| compound | space group | case | theory | calculated bandgap energy [eV] |
|---|---|---|---|---|
| trigonal Nb₂Mo₂S₅Se₃ | #156 | +0.8% (0001) biaxial strain | PBE+D3(BJ) | 0.00 |